Computed values

Compound, Symmetry, System, Functional, Result
Cl2Mn, "P2/m, #10", transition: Curie, "r2SCAN+U fit to orders, mean field", mean-field Curie temperature from energy mapping 84 K
Cr3MnO6, "Ibca, #73", transition: Curie, r2SCAN fit to orders, mean-field Curie temperature from energy mapping 213 K; Curie-Weiss temperature from energy mapping 27 K; width of the magnon spectrum from mapping the energies of magnetic orders onto a spin model 56 meV; magnon stiffness by total-energy mapping analysis 87 meV Å²